Simulation summary

Hg2Rb4O (110) (C2/m, no. 12), 8.2 Å thick film
functional: HISS
remark: doubtful: it includes the strain energy of another functional's geometry
γ_surf: 0.13 J m-2